Computed values

CaFeTc2O6 [#137] by r²SCAN+U -> formation energy -2.08 eV/atom
PbTa2S3 [P-6m2] by r2SCAN -> formation energy -1.00 eV/atom
CsTl4ClF4 [#2] by r²SCAN+rVV10 -> formation energy -1.91 eV/atom
ordered Ba0.5Sr0.5O2 [#122] by r2SCAN -> formation energy -1.97 eV/atom
KMnVO4 [#14] by r²SCAN+U -> formation energy -2.33 eV/atom
Ba3La2Sb2Se3 [#160] by r²SCAN+rVV10 -> formation energy -2.00 eV/atom
Li3Rh4Ga [#229] by r2SCAN -> formation energy -0.23 eV/atom
Tl2PdF4 [#123] by r2SCAN -> formation energy -1.72 eV/atom